Calculations on a gain peak (mostly the symmetric C-H stretch of CH3 bonded to C) in the infrared difference spectrum (after less before, reacting groups only, field normal to the surface, 20 cm-1 line width) of the step O-H* + Hf(MeCp)2Me(OMe) → O-Hf(MeCp)2(OMe)* + CH4 on α-cristobalite SiO2(101) slab bearing 4.9 single silanols (≡Si-OH) per square nanometer of surface (cell area 1.6 nm²) with r²SCAN+rVV10 (remark: not checked against measurements; the product may have lower forms) yield a ΔIIR gained per cell (equal-height single line) of 3.0 km/mol.
With r²SCAN+rVV10, we obtain for the reaction O-H* + (O)2Hf(NMe2)2* → (O)3Hf(NMe2)* + HNMe2 (later ligand exchange; following O-H* + Hf(NMe2)4 → O-Hf(NMe2)3* + HNMe2 and then O-H* + O-Hf(NMe2)3* → (O)2Hf(NMe2)2* + HNMe2; the grafted Hf is bonded to four O of the surface) on hydroxylated (-111) surface of monoclinic HfO2, bearing 2.3 terminal and 2.3 bridging OH groups per square nanometre (1.31 nm² surface cell) (remark: not checked against measurements; the initial surface has a lower form) a reaction energy to infinitely separated products (best site among those sampled) of 0.95 eV.
With B2GP-PLYP-D3(BJ)//ωB97X-D3(BJ), we obtain for the Cl-loss channel forming RuFCl2⁻ in DEA to gaseous RuFCl3 (remark: not checked against measurements; a ground state's spin is unsure) a thermodynamic threshold energy at 0 K of -1.05 eV.
With r²SCAN, we obtain for an In atom (with a share of the trapped electrons; neighbours O at 2.20, 2.22, 2.32 and 2.45 Å; nearest metal In at 3.05 Å; 3.1 Å from the defect) at interstitial H (charge -1; as a hydroxyl; nearest metals In at 2.6 Å, Ga at 2.6 Å, In at 2.8 Å, In at 2.8 Å and In at 3.1 Å) in amorphous In-Ga-O with In:Ga = 3:1 (remark: not checked against measurements; a learned potential made the glass; it may ionize in a larger cell; metals trap two of the electrons, and in HSE06 such forms are almost never as stable as charge +1; includes a lasting rearrangement of the glass; without the cell's charged background, about 0.2 eV higher per unit of positive charge; with the core hole its sign may differ) an In 1s binding energy shift in the initial-state approximation, relative to the In mean in the pristine film of 0.22 eV and an initial-state contribution to the In 1s binding energy shift, referenced to the same atom with no defect present of -0.18 eV.
With PBEsol ΔSCF on r²SCAN+rVV10 geometries, we obtain for a C atom (in C3H9OSi; bonded to 3 H and O) of reacted SiMe3(OMe) (split into C3H9OSi (on Al and O) and CH3 (on Al)) on bare α-Al2O3(0001) (coverage 0.73 per nm²) (remark: its lab check passed, but had no case like this; other products may be lower) a C 1s core-electron binding energy (CEBE) from the adsorbate-free substrate's vacuum level on a scale anchored to one measured line of 292.13 eV.
With PBEsol ΔSCF on r²SCAN+rVV10 geometries, we obtain for an F atom (bonded to 2 Zr of the surface) of reacted NF3 (split into NO (with O from the slab, with no bond to the surface) and 3 × F (on Zr)) on clean m-ZrO2(-111) (adsorption density 0.75 nm⁻²) (remark: its lab check passed, but had no case like this; other products may be lower) a F 1s core-electron binding energy (CEBE) from the adsorbate-free substrate's vacuum level on a scale anchored to one measured line of 690.05 eV.
Calculations on an O atom (bonded to 3 Ga and 1 Zn; to 3 Ga without the defect; 3.33 Å from the defect) at an O vacancy (charge +2; the missing O was bonded to 1 In, 1 Ga and 1 Zn; nearest metals Zn at 1.7 Å, Ga at 2.0 Å, In at 2.3 Å, Ga at 2.6 Å and Ga at 2.8 Å) in amorphous In-Ga-Zn oxide (In:Ga:Zn = 1:3:2) with LAK on r²SCAN geometries (remark: such values missed their lab check; a learned potential made the glass; the sign means little, as η is near 1) yield a nuclear quadrupole coupling constant C_Q of ¹⁷O of 2.98 MHz.
Calculations on MgCp2 adsorbed on a free monolayer of MoS2 (non-dissociative adsorption, θ = 0.72 nm⁻²) with r²SCAN+rVV10 yield a total Bader charge summed over the adsorbate atoms, net of nuclear charge of 0.05 e and a change in vacuum level on adsorption of -0.24 eV.
Calculations on an In atom (with a share of the trapped electrons; neighbours O at 2.19 and 2.44 Å; nearest metal Zn at 3.35 Å; 2.91 Å from the defect) at an O vacancy holding one H (charge -1; as H on metal; the missing O was bonded to 3 In; nearest metals In at 2.0 Å, In at 2.6 Å, In at 2.9 Å, Zn at 3.1 Å and In at 3.6 Å) in reduced-density amorphous InGaZnO4 (ρ = 4.75 g cm⁻³) with r²SCAN ΔSCF (remark: not checked against measurements; a learned potential made the glass; metals trap two of the electrons, and in HSE06 such forms are almost never as stable as charge +1; without the cell's charged background, about 0.2 eV higher per unit of positive charge) yield an In 3d core-level binding energy shift relative to the In average in the defect-free film of 0.12 eV.
Calculations on the gas-phase electron-impact dissociative ionization CoI(CO)3 + e⁻ → I⁺ + Co(CO)3 + 2e⁻ with ωB97M-V//ωB97X-D3(BJ) (remark: not checked against measurements; includes a large, rough spin-orbit shift; a ground state's spin is unsure) yield a thermodynamic threshold energy at 0 K of 12.78 eV.
With r²SCAN, we obtain for an O atom (bonded to 3 In; 3.74 Å from the defect) at interstitial H (charge -1; as a hydroxyl; nearest metals In at 2.3 Å, Zn at 2.4 Å, In at 2.5 Å, Zn at 2.5 Å and In at 2.7 Å) in amorphous In-Ga-Zn oxide (In:Ga:Zn = 4:1:1) (remark: not checked against measurements; a learned potential made the glass; it may ionize in a larger cell; metals trap two of the electrons, and in HSE06 such forms are almost never as stable as charge +1; without the cell's charged background, about 0.2 eV higher per unit of positive charge; with the core hole its sign may differ) an O 1s binding energy shift in the initial-state approximation, relative to the O mean in the pristine film of -0.75 eV and an initial-state contribution to the O 1s binding energy shift, referenced to the same atom with no defect present of 0.04 eV.
Calculations on CH3C(CH2)O* + O* → CH3C(CH)O* + OH* on Ru(0001) with rev-vdW-DF2 yield a r(C···H) of the scissile bond in the transition structure of 1.50 angstrom, a r(H···O) of the newly forming bond in the transition structure of 1.28 angstrom, an absolute value of the transition-state imaginary frequency, frozen slab of 1529 cm^-1, a total net Bader charge of the adsorbed species in the TS geometry of -1.18 e and a zero-point vibrational energy correction to the forward reaction barrier of -0.12 eV.
With r²SCAN+rVV10, we obtain for the reaction Si-O + H2 → Si-H + H-O of one molecule with one Si-O bond in OSG network (SiCOH) of composition Si27C18O45H54 with 1.5 silicon atoms per CH3 group (lowest value found among bonds of this type) (remark: this method missed its lab check on reaction energies; the glass is a bond-switching model) an energy change on reaction, starting from the free gas and the gas-free glass (negative when favoured) of 0.84 eV.
Calculations on the gas-phase reaction ScBr3 → ScBr2 + Br with a collision-limit estimate on ωB97M(2)//PBE0-D3(BJ) (remark: not checked against measurements) yield a common logarithm of an upper bound on the high-pressure-limit rate constant in s⁻¹ at 200 °C of -30.0, a common logarithm of an upper bound on the high-pressure-limit rate constant in s⁻¹ at 300 °C of -21.8 and a common logarithm of an upper bound on the high-pressure-limit rate constant in s⁻¹ at 400 °C of -16.0.
With r²SCAN-D4//PBE0-D3(BJ), we obtain for the gas-phase reaction AlH3(NMe3) + HF → AlH2F(NMe3) + H2 an enthalpy of reaction at 298 K of -189.7 kJ/mol.
Calculations on polar o-HfO2 with 3.12% of the cations replaced by Mn and 1.56% of the O sites left vacant as compensation (zero stress, single Hf31MnO63 SQS, single domain, axis 1 ∥ long axis, axis 3 ∥ P (fluorite reference)) with LDA (remark: not checked against measurements) yield a piezoelectric stress constant e33 of -1.36 C/m², a piezoelectric stress constant e31 of -1.18 C/m², a piezoelectric stress constant e32 of -1.35 C/m², a piezoelectric stress constant e15 of -0.15 C/m² and a piezoelectric stress constant e24 of 0.68 C/m².